{"compound": "non-crystalline Ga-Zn oxide of metal composition Ga:Zn = 2:1", "system": "Ga atom (bonded to 4 O; 3.60 Å from the defect) at an O vacancy with one H 3.0 Å away (charge -1; as H on metal; the missing O was bonded to 2 Ga and 2 Zn; the metals nearest to the vacant site are Ga at 1.1 Å, Ga at 1.7 Å, Zn at 2.5 Å, Ga at 3.2 Å and Zn at 3.4 Å)", "method": "LAK on r²SCAN geometries", "remark": "such values missed their lab check; a learned potential made the glass; metals trap two of the electrons; includes a lasting rearrangement of the glass", "⁷¹Ga quadrupolar coupling constant C_Q [MHz]": 20.9}